At the r2SCAN with HSE06 band edges level, C replacing N in monoclinic Ca4SiN4 (P21/c) (site 4e at 0.4 0.53 0.6) (remark: further charges may be stable) shows a ZPL energy for hole capture by the -1 charge state of 1.70 eV, a d_FC (hole capture, initial charge state -1) of 0.55 eV, an average phonon energy ⟨ħω⟩ for hole trapping at a defect of charge -1 of 61 meV, a lower bound on the electron–phonon coupling strength (Huang–Rhys S) for hole capture at defect charge -1 of 9.1, a classical activation barrier to radiationless hole capture at a centre of charge -1 of 0.61 eV and a luminescence band maximum for radiative capture of a hole by the defect with charge -1 of 1.15 eV.

At the DFT-r2SCAN level, β-LaSc3(BO3)4 (11-23) (R32) (O termination above 2 O, O and La, from the bulk band edges) shows an electron affinity χ of 1.85 eV.

At the DFT-r2SCAN level, rock-salt NdP (111) (half a plane of Nd termination above P) shows an outward displacement of the outermost Nd atoms relative to the slab centre of -0.36 angstrom.

According to r2SCAN with HSE06 band edges, Pr replacing Ba in tetragonal BaMo4O8(PO4)2 (I-42m) (remark: further charges may be stable) has a N_unpaired (excluding 4f, q = +1) of 0.00 and a N_unpaired (excluding 4f, q = 0) of 1.

At the DFT-HSE06 level, the complex formed by Se replacing P and the H interstitial in InP shows a metastable (2+/+) thermodynamic transition level above the valence band edge of 1.20 eV, a metastable (2+/+) thermodynamic transition level below the conduction band edge of 0.15 eV, a metastable (+/0) thermodynamic transition level above the valence band edge of 0.45 eV and a metastable (+/0) thermodynamic transition level below the conduction band edge of 0.90 eV.

According to r2SCAN with HSE06 band edges, C replacing O in monoclinic ZnWO4 (site 4g at 0.28 0.39 0.06) (remark: further charges may be stable) has a (-/2-) thermodynamic transition level above the valence band edge of 3.07 eV and a (-/2-) thermodynamic transition level below the conduction band edge of 1.32 eV.

According to DFT-r2SCAN, dilute N replacing S in hexagonal Co2Ta9S6 (P-62m) has an enthalpy of dissolution per solute atom at saturation of 1.17 eV and a volume change ΔV of -8.9 Å³ per solute atom.

At the DFT-r2SCAN level, orthorhombic Ba3Ti2O7 (010) (Fmm2) (BaO termination above TiO2) shows a surface energy per unit area of 0.42 J/m².